crystal, symmetry, theory, result
TiRhPd, P63/mmc, r²SCAN, occupation n_3d per Ti atom 2.7; centroid of the occupied Ti 3d PDOS (EF = 0) -2.67 eV; occupation n_4d per Rh atom 8.4; centroid of the occupied Rh 4d PDOS (EF = 0) -2.98 eV; occupation n_4d per Pd atom 9.2; centroid of the occupied Pd 4d PDOS (EF = 0) -3.57 eV
CeHgBr6, P-31m, r2SCAN+rVV10, occupation n_5d per Ce atom 2.1; occupation n_4f per Ce atom 1.0; occupied Ce 4f band center relative to the valence band maximum -0.76 eV; occupation n_5d per Hg atom 10; occupied Hg 5d band center relative to the valence band maximum -5.61 eV; occupation n_4p per Br atom 5.3
Ba6Pd2PtAg, R3, r²SCAN, occupation n_4d per Ag atom 9.9; centroid of the occupied Ag 4d PDOS (EF = 0) -5.02 eV
Ti2Y2O7, #36, r²SCAN, occupation n_4d per Y atom 1.1; occupied Y 4d band center relative to the valence band maximum -2.63 eV; occupation n_3d per Ti atom 2.0; occupied Ti 3d band center relative to the valence band maximum -2.84 eV; occupation n_2p per O atom 4.9; occupied O 2p band center relative to the valence band maximum -2.01 eV
SnInO2, #166, r²SCAN, occupation n_5p per Sn atom 1.8; centroid of the occupied Sn 5p PDOS (EF = 0) -3.77 eV; occupation n_2p per O atom 4.9; centroid of the occupied O 2p PDOS (EF = 0) -4.32 eV
ZnCoSb, #62, r²SCAN, occupation n_5p per Sb atom 3.9; centroid of the occupied Sb 5p PDOS (EF = 0) -3.98 eV
MgHfNi2, P4/mmm, r²SCAN, occupation n_5d per Hf atom 3.3; centroid of the occupied Hf 5d PDOS (EF = 0) -2.87 eV; occupation n_3d per Ni atom 8.9; centroid of the occupied Ni 3d PDOS (EF = 0) -2.11 eV
PuTbPBr2, #156, r2SCAN+rVV10, occupation n_4p per Br atom 5.2; centroid of the occupied Br 4p PDOS (EF = 0) -4.63 eV
Ag3SiSe4, #121, r2SCAN+rVV10, occupation n_4d per Ag atom 9.8; centroid of the occupied Ag 4d PDOS (EF = 0) -3.56 eV; occupation n_3p per Si atom 2.3; occupation n_4p per Se atom 4.7; centroid of the occupied Se 4p PDOS (EF = 0) -2.95 eV
Zn5Au12Cu2, #12, r²SCAN, occupation n_3d per Cu atom 9.8; centroid of the occupied Cu 3d PDOS (EF = 0) -2.35 eV; occupation n_5d per Au atom 9.8; centroid of the occupied Au 5d PDOS (EF = 0) -4.73 eV; occupation n_3d per Zn atom 10; centroid of the occupied Zn 3d PDOS (EF = 0) -7.71 eV
Sr3Zn2In2, C2/m, r²SCAN, occupation n_3d per Zn atom 10; centroid of the occupied Zn 3d PDOS (EF = 0) -7.35 eV; occupation n_5s per In atom 1.6; centroid of the occupied In 5s PDOS (EF = 0) -5.13 eV; occupation n_5p per In atom 3.0; centroid of the occupied In 5p PDOS (EF = 0) -1.27 eV
ScPO4, #186, r²SCAN, occupation n_3d per Sc atom 1.2; occupied Sc 3d band center relative to the valence band maximum -2.90 eV; occupation n_3p per P atom 1.0; occupied P 3p band center relative to the valence band maximum -4.71 eV; occupation n_2p per O atom 5.0; occupied O 2p band center relative to the valence band maximum -2.38 eV
Ca4CmO(BO3)3, #8, r²SCAN, occupation n_2p per O atom 5.1; occupied O 2p band center relative to the valence band maximum -3.12 eV
ReKCsF6, #163, r²SCAN, occupation n_2p per F atom 5.6; occupied F 2p band center relative to the valence band maximum -5.00 eV
CuLiF5, #15, r²SCAN, occupation n_3d per Cu atom 8.5; occupied Cu 3d band center relative to the valence band maximum -4.13 eV; occupation n_2p per F atom 5.5; occupied F 2p band center relative to the valence band maximum -1.96 eV
Te3Se, #12, r2SCAN+rVV10, occupation n_5s per Te atom 1.9; centroid of the occupied Te 5s PDOS (EF = 0) -11.54 eV; occupation n_5p per Te atom 3.9; centroid of the occupied Te 5p PDOS (EF = 0) -3.40 eV; occupation n_4p per Se atom 4.3; centroid of the occupied Se 4p PDOS (EF = 0) -3.39 eV